O8 Ti1 Zr3 (I-42m, #121) was studied in r2SCAN+rVV10, where its volume equals 11.0 Å³ per atom. O20 Sn3 Ti7 (Cmmm, #65) was studied in r2SCAN, where its volume equals 10.9 Å³ per atom.